GGA-PBEsol predicts that a (100) film of Fe4Pd4Ni5 (about 9 Å thick (on the ordered crystal's own axes), with Co for the outermost Fe) has a calculated energy band gap of 0.0 eV.
GGA-PBEsol predicts that substitutional cobalt on the iron site (Co_Fe) in LaFeSn₃ in #107 (1 in 5) has an electronic density of states near the Fermi level (within about 0.4 eV) of 0.562 states/eV per atom.
LDA predicts that YCoAl₅ in #123 has an electronic density of states near the Fermi level (within about 0.4 eV) of 0.311 states/eV per atom.
HSE predicts that the (110) surface plane of TaWCr₂ in #225 (8.6 Å film) has a calculated energy band gap of 0.0 eV.
HSE06+D3 predicts that a sheet of RhSeI in P21/m (1 layer) has a calculated energy band gap of 1.9 eV.
HSE predicts that substitutional indium on the gallium site (In_Ga) in BaMg₂Ag₂Ga₂ in #166 (1 in 8) has a substitutional energy of 0.0 eV.
HSE gives a neutral N vacancy (next to 1 Mo and 5 W) in W3MoN4 in Pmn21 (32-atom cell, from the pure elements) (remark: doubtful: it includes the strain energy of another functional's geometry) a defect formation energy of -0.7 eV.
In experiments on Nb (Im-3m), the mean surface energy is 2.1 J/m² (high temperature, near melting point). WC predicts that the (111) surface plane of columbium in #227 (6.6 Å film) (remark: doubtful: it includes the strain energy of another functional's geometry) has a specific surface energy of 2.6 J/m².